{"formula": "amorphous In-Ga-Zn-O (In:Ga:Zn = 1:2:1)", "case": "nearest metal to an H on metal at an O vacancy holding one H (charge +1)", "xc": "HSE06 ΔSCF on r2SCAN geometries", "remark": "not checked against measurements; a learned potential made the glass; without the cell's charged background, about 0.2 eV higher per unit of positive charge; some sites include a lasting rearrangement of the glass", "Ga 2p binding energy minus its mean value in the defect-free film (averaged over 8 Ga sites) [eV]": -0.01, "lowest shift in Ga 2p core-electron binding energy (ΔCEBE) among 8 gallium sites, measured from the gallium mean in the defect-free film [eV]": -0.37, "shift in Ga 2p core-electron binding energy (ΔCEBE) from the Ga average of the film without defects, maximum of 8 gallium sites [eV]": 0.18}
{"formula": "amorphous Ga2O3", "case": "Ga atom (neighbours O at 1.89, 1.94, 1.95 and 2.05 Å; H at 1.62 Å; nearest metal Ga at 2.73 Å; 1.62 Å from the defect) at interstitial H (charge -1; as H on metal; nearest metals Ga at 1.6 Å, Ga at 2.0 Å, Ga at 2.7 Å, Ga at 2.8 Å and Ga at 3.2 Å)", "xc": "r2SCAN ΔSCF", "remark": "not checked against measurements; a learned potential made the glass; usually not the lowest form at this charge; without the cell's charged background, about 0.2 eV higher per unit of positive charge", "Ga 2p core-level binding energy shift relative to the Ga average in the defect-free film [eV]": -0.19}
{"formula": "amorphous InGaZnO4 (cooled at 270 K/ps)", "case": "Ga atom (neighbours O at 1.88, 1.89, 1.93, 1.93 and 2.06 Å; nearest metal Zn at 2.96 Å; 2.49 Å from the defect) at interstitial H (charge +1; as a hydroxyl; nearest metals Ga at 2.3 Å, In at 2.5 Å, Ga at 2.5 Å, Zn at 2.6 Å and Ga at 2.7 Å)", "xc": "HSE06 ΔSCF on r2SCAN geometries", "remark": "not checked against measurements; a learned potential made the glass; without the cell's charged background, about 0.2 eV higher per unit of positive charge", "Ga 2p core-level binding energy shift relative to the Ga average in the defect-free film [eV]": 0.04}
{"formula": "alpha-gallium nitride", "case": "point defect F_N, charge 0, atom: Ga with 3 N at 1.99 to 2.06 Å, 2.8 Å from the defect", "xc": "HSE06 ΔSCF on r2SCAN geometries", "remark": "such values missed their lab check, which had only other elements", "Ga 2p core-electron binding energy shift (ΔCEBE) relative to the pristine lattice [eV]": -0.61}
{"formula": "a-InGaO (In:Ga = 1:1)", "case": "Ga atom (neighbours O at 1.81, 1.85 and 1.86 Å; H at 1.58 Å; nearest metal Ga at 2.98 Å; 1.58 Å from the defect) at an O vacancy holding one H (charge -1; as H on metal; the missing O was bonded to 2 In and 1 Ga; nearest metals Ga at 1.7 Å, In at 2.3 Å, In at 2.4 Å, Ga at 3.1 Å and In at 3.2 Å)", "xc": "HSE06 ΔSCF on r2SCAN geometries", "remark": "not checked against measurements; a learned potential made the glass; metals trap two of the electrons, and in HSE06 such forms are almost never as stable as charge +1; without the cell's charged background, about 0.2 eV higher per unit of positive charge", "Ga 2p core-level binding energy shift relative to the Ga average in the defect-free film [eV]": 0.02}
{"formula": "a-Al2O3-coated a-In3GaZn2O8", "case": "Ga atom (bonded to 5 O at 1.85 to 2.01 Å; 1.9 Å from the defect's centre; 0.8 Å into the amorphous In3GaZn2O8 from the interface) at an O vacancy (charge +2; 0.1 Å into the amorphous In3GaZn2O8 from the interface) in a stack", "xc": "PBEsol ΔSCF on HSE06 geometries", "remark": "atoms' shifts narrowly missed their lab check; one small model of the interface; includes a wider rearrangement of the stack; atoms move off their sites", "defect-induced shift in the Ga 2p binding energy of the same atom [eV]": 0.44, "Ga 2p initial-state shift referenced to the same atom without the defect [eV]": 0.41, "final-state (screening) contribution to the Ga 2p binding energy shift relative to the same atom in the defect-free structure [eV]": 0.03}
{"formula": "Al2O3 on (0001)-oriented Al0.25Ga0.75N", "case": "Ga atom (bonded to 3 N at 1.94 Å; 2.0 Å from the defect's centre; 6.0 Å into the Al0.25Ga0.75N from the interface at the Ga face (0001) of Al0.25Ga0.75N) at an N vacancy (charge +1; 6.1 Å into the Al0.25Ga0.75N from the interface at the N face (000-1) of Al0.25Ga0.75N) in a stack", "xc": "PBEsol ΔSCF on HSE06 geometries", "remark": "atoms' shifts narrowly missed their lab check; one small model of the interface; the glass has partly ordered", "defect-induced shift in the Ga 2p binding energy of the same atom [eV]": 0.50, "Ga 2p initial-state shift referenced to the same atom without the defect [eV]": 0.91, "final-state (screening) contribution to the Ga 2p binding energy shift relative to the same atom in the defect-free structure [eV]": -0.41}
{"formula": "amorphous In-Ga-Zn-O (In:Ga:Zn = 3:1:2)", "case": "Ga atom (neighbours O at 1.82, 1.83 and 1.86 Å; H at 1.73 Å; nearest metal Zn at 2.99 Å; 1.73 Å from the defect) at an O vacancy holding one H (charge -1; as H on metal; the missing O was bonded to 1 In, 1 Ga and 2 Zn; nearest metals Zn at 1.9 Å, Ga at 1.9 Å, Zn at 2.4 Å, In at 3.2 Å and Ga at 3.4 Å)", "xc": "LAK ΔSCF on r2SCAN geometries", "remark": "not checked against measurements; a learned potential made the glass; it may ionize in a larger cell; metals trap two of the electrons, and in HSE06 such forms are almost never as stable as charge +1; without the cell's charged background, about 0.2 eV higher per unit of positive charge", "Ga 2p core-level binding energy shift relative to the Ga average in the defect-free film [eV]": 0.50}
{"formula": "amorphous In-Ga-Zn-O (In:Ga:Zn = 1:3:2)", "case": "Ga atom (neighbours O at 1.80, 1.81 and 1.81 Å; H at 1.72 Å; nearest metal Zn at 2.97 Å; 1.72 Å from the defect) at an O vacancy holding one H (charge -1; as H on metal; the missing O was bonded to 2 In, 1 Ga and 1 Zn; nearest metals Ga at 1.8 Å, In at 1.9 Å, Zn at 2.6 Å, In at 3.0 Å and Ga at 3.6 Å)", "xc": "LAK ΔSCF on r2SCAN geometries", "remark": "not checked against measurements; a learned potential made the glass; it may ionize in a larger cell; metals trap two of the electrons, and in HSE06 such forms are almost never as stable as charge +1; without the cell's charged background, about 0.2 eV higher per unit of positive charge", "Ga 2p core-level binding energy shift relative to the Ga average in the defect-free film [eV]": 0.06}